First-principles data

(010) Cd₅SSe₂Te₂ surface (Cm), 8.8 Å thick film | r2SCAN | E_surf 0.31 J/m2
AlGa₃N₄ (I-42m), Al(Ga)[0] center (site 1 of 2), 32-atom cell, μi = μi(pure element) | HSE06 (remark: doubtful: it includes the strain energy of another functional's geometry) | formation enthalpy -1.85 eV
(010) As₃Ga₃In₂Sb₂ surface (Cm), 4.2 Å thick film | r2SCAN | E_vac − E_VBM 5.22 eV
barium metasilicate (P2₁2₁2₁) | BLYP+D3(BJ) | calculated maximum bandgap in the neighbourhood of the Fermi energy 4.897 eV | calculated gap between the highest occupied and lowest unoccupied levels 4.897 eV
iron distannide (I4/mcm), Ir(Fe) center, site fraction 1/8 | r2SCAN (remark: not the ground state) | average DOS within approximately ±0.4 eV of the Fermi level 0.455 states/eV per atom | spin polarization P close to the Fermi level -16.23 % | net spin magnetization integrated over the cell 15.47 Bohr magnetons | maximum atom-resolved spin moment 2.633 Bohr magnetons
(001) BCa₂ClN₂ surface (Pnma), 9.0 Å thick film | HSE06 | conduction band minimum below the vacuum level 2.66 eV
Au4AgSn (C2/m) | r2SCAN | average DOS within approximately ±0.4 eV of the Fermi level 0.264 states/eV per atom
In₂MnS₂Se₂ (Cm), Cu(Mn) center, site fraction 1/4 | r2SCAN (remark: doubtful: it includes the strain energy of another functional's geometry) | ΔE_sub 1.92 eV
C₂N₃Nb₄W (P3m1) | r2SCAN | lattice parameter a 2.968 Å | unit-cell parameter c 14.38 Å
La₂Pt₃Zn₂ (P2₁/m), Laᵢ[0] center, 28 atoms/cell | PBEsol | maximum displacement of a host atom from its unrelaxed position 0.680 Å
MgIrZn (I4mm) | PBEsol | Debye temperature from elastic constants 332.7 K
15R-silicon carbide | revPBE0 | calculated maximum bandgap in the neighbourhood of the Fermi energy 3.593 eV | calculated gap between the highest occupied and lowest unoccupied levels 3.593 eV; vs experimental value: band gap 3.0 eV (15R, indirect)
HfS₄Sn (C2/m), Cl(S) center (next to 2 Hf and 1 Sn), site fraction 1/24 | r²SCAN+D3(BJ) | lattice parameter a 12.10 Å | unit-cell parameter b 3.626 Å | unit-cell parameter c 6.445 Å | mean dopant-site bond length (CN = 3) 2.763 Å | volume change per atom 0.746 %
AuMg₇ (Fm-3m), Cd(Mg) center (next to 12 Mg), site fraction 1/56 | vdW-DF-cx (remark: doubtful) | average DOS within approximately ±0.4 eV of the Fermi level 0.481 states/eV per atom
Sc4PdGa3 (P4/mmm), (110) surface, 11.7 Å film | r2SCAN | E_surf 1.29 J/m2
(10-10) HNi₂ surface (P-3m1), 10.9 Å thick film | HSE06 (remark: doubtful: it includes the strain energy of another functional's geometry) | E_surf 0.61 J/m2